Crystal & Case & Theory & Remark & Result \\
\hline
P at the Σ5 (001) twist grain boundary in fcc Ir & areal solute density 1/0.74 nm⁻² & DFT-r2SCAN & not checked against measurements & solute energy at the fracture surface, left in place after cleavage, relative to substitutional solution in bulk Ir (negative = segregates) -3.73 eV \\
O at the coincidence interface of Ir(111) with N-terminated TiN(111) & one solute atom per 1.02 nm², matched at 16:13 surface cells, rotated by 13.9°, TiN strained by 0.8% and 0.8% & DFT-r2SCAN & not checked against measurements; an idealized interface, with no sites tried inside the TiN & free-surface segregation energy of a solute from a substitutional site in bulk Ir to the TiN fracture surface (negative if bound) -2.72 eV \\